First-principles data

compound	system	method	remark	result
Rh adatom on free-standing graphene with a divacancy having 4 edge C atoms substituted by N	where it lands	r2SCAN+rVV10	this method missed its lab check	absolute out-of-plane displacement from the sheet mid-plane 0.00 Å
one Ru adatom on free-standing graphene containing a V3 triple vacancy	at the transition state for passing through	r2SCAN+rVV10	-	absolute out-of-plane displacement from the sheet mid-plane 0.00 Å; Bader charge on the Ru atom 0.89 e; Ru magnetic moment (Hirshfeld) 1.05 μ_B; net spin moment 0 μ_B; minimum Ru–C separation 2.01 Å; sheet deformation energy 2.41 eV
lone nickel adatom on suspended monolayer graphene with a subnanometre pore of one missing C6 ring, its 6 rim atoms replaced by nitrogen	where it lands	r2SCAN+rVV10	this method missed its lab check	absolute out-of-plane displacement from the sheet mid-plane 0.00 Å
single Co atom on freestanding pristine monolayer 1H-NbS$_{2}$	where it lands	rev-vdW-DF2	the same calculation in r2SCAN+rVV10 missed its lab check	absolute out-of-plane displacement from the sheet mid-plane 1.76 Å
isolated K atom on a suspended pristine 1T-TiS$_{2}$ monolayer	at the transition state for passing through	r2SCAN+rVV10	-	absolute out-of-plane displacement from the sheet mid-plane 0.01 Å; Bader charge on the K atom 0.73 e; K magnetic moment (Hirshfeld) 0.01 μ_B; net spin moment 1 μ_B; minimum K–Ti separation 2.72 Å; minimum K–S separation 2.74 Å
single Li atom on freestanding pristine monolayer GaS	at the transition state for passing through	r2SCAN+rVV10	-	absolute out-of-plane displacement from the sheet mid-plane 0.49 Å; Bader charge on the Li atom 0.87 e; Li magnetic moment (Hirshfeld) 0.03 μ_B; net spin moment 1 μ_B; minimum Li–S separation 2.30 Å; minimum Li–Ga separation 2.45 Å
one Pb atom on substrate-free monolayer 1H-MoS$_{2}$ with a Mo-centred vacancy complex that includes all six S neighbours, three from each face	where it lands	r2SCAN+rVV10	this method missed its lab check	absolute out-of-plane displacement from the sheet mid-plane 0.01 Å
single Al atom on freestanding 1T-SnS$_{2}$ monolayer with two S vacancies at nearest sites on opposite faces	at the transition state for passing through	r2SCAN+rVV10	-	absolute out-of-plane displacement from the sheet mid-plane 0.22 Å; Bader charge on the Al atom 1.88 e; minimum Al–S separation 2.40 Å; minimum Al–Sn separation 2.58 Å; sheet deformation energy 3.07 eV
single Cr atom on freestanding pristine monolayer GaS	at its deepest site	r2SCAN+rVV10	-	absolute out-of-plane displacement from the sheet mid-plane 0.00 Å; Bader charge on the Cr atom 0.65 e; Cr magnetic moment (Hirshfeld) 3.24 μ_B; net spin moment 4 μ_B; minimum Cr–Ga separation 2.39 Å; minimum Cr–S separation 2.41 Å
single Mn atom on freestanding 1T-PtS$_{2}$ monolayer with two S vacancies at nearest sites on opposite faces	at the transition state for passing through	r2SCAN+rVV10	-	absolute out-of-plane displacement from the sheet mid-plane 0.01 Å; Bader charge on the Mn atom 1.19 e; Mn magnetic moment (Hirshfeld) 3.29 μ_B; net spin moment 3 μ_B; minimum Mn–S separation 2.22 Å; minimum Mn–Pt separation 2.33 Å
individual Y atom on a free-standing graphene membrane with one C vacancy, its 3 undercoordinated neighbours replaced by N	where it lands	r2SCAN+rVV10	this method missed its lab check	absolute out-of-plane displacement from the sheet mid-plane 1.67 Å
single Al atom on freestanding pristine monolayer GaS	where it lands	r2SCAN+rVV10	this method missed its lab check	absolute out-of-plane displacement from the sheet mid-plane 4.19 Å